ZrTaNb₂Ge₂ (space group P4mm) was studied in r²SCAN-L, where its volume equals 17.9 Å³ per atom.